With r²SCAN on HSE06 geometries, we obtain for a vacancy of Al in theta-Al2O3 [C2/m] (charge 0, spin 3/2, on the Al site with 4 O at a mean 1.77 Å, about C2 symmetry, nucleus: Al with 6 O at 1.85 to 2.02 Å, 1.9 Å from the atom with the most spin, mean of 4 alike) (remark: the ground state is unsure) a ²⁷Al nuclear quadrupole coupling constant (NQCC) of 3.22 MHz and a Voronoi atomic spin population ρ of -0.006 electrons.

Calculations on C replacing N complexed with interstitial H in 2H-AlN (charge +1, spin 1/2, about Cs symmetry, nucleus: Al with 3 N at 1.83 to 1.88 Å, 1 H at 1.97 Å and 1 C at 2.03 Å, 2.03 Å from the atom with the most spin, mean of 2 alike) with HSE06 yield a ²⁷Al nuclear quadrupole coupling constant (NQCC) of 8.20 MHz, an asymmetry parameter of the electric-field-gradient (EFG) tensor of 0.71, a Voronoi atomic spin population ρ of 0.010 electrons, a s-projected spin magnetization within the atom's PAW sphere of -0.002 electrons, a N_p↑ − N_p↓ in the atom's PAW sphere of 0.004 electrons and an atomic d spin population ρ_d (PAW sphere) of 0.005 electrons.